Ba$_{3}$NiO$_{4}$ (R$\bar{3}$c, #167) by GGA-PBE -> volumetric mass density 5.91 g/cm^3, energy relative to the most stable decomposition products 41 meV atom⁻¹, atomization energy per atom 4.99 eV/atom
BaSrMn$_{2}$P$_{4}$ (Amm2, #38) by r2SCAN meta-GGA -> volumetric mass density 4.19 g/cm^3, energy relative to the most stable decomposition products 21 meV atom⁻¹, atomization energy per atom 3.97 eV/atom, D(E$_{F}$) 0.11 per eV per atom
AlCrO$_{2}$ (R$\bar{3}$m, #166) by r²SCAN+U -> volumetric mass density 4.39 g/cm^3, energy relative to the most stable decomposition products 165 meV atom⁻¹, D(E$_{F}$) 0.08 per eV per atom
MgCo$_{2}$Cl$_{6}$ (Pnnm, #58) by r²SCAN+U+rVV10 -> volumetric mass density 3.22 g/cm^3, energy relative to the most stable decomposition products 36 meV atom⁻¹
K2TcCl6 (Fm-3m) by r2SCAN meta-GGA -> volumetric mass density 2.70 g/cm^3, energy relative to the most stable decomposition products -111 meV atom⁻¹, atomization energy per atom 3.40 eV/atom
YTaN$_{3}$ (Pbam, #55) by r2SCAN meta-GGA -> volumetric mass density 7.99 g/cm^3, energy relative to the most stable decomposition products 98 meV atom⁻¹, atomization energy per atom 6.68 eV/atom
LiH5TeO6 (P1) by r²SCAN+rVV10 -> volumetric mass density 3.69 g/cm^3, energy relative to the most stable decomposition products 27 meV atom⁻¹, atomization energy per atom 3.76 eV/atom
LiPt (Fd-3m) by GGA-PBE -> volumetric mass density 11.57 g/cm^3, energy relative to the most stable decomposition products 206 meV atom⁻¹, atomization energy per atom 3.98 eV/atom, D(E$_{F}$) 1.15 per eV per atom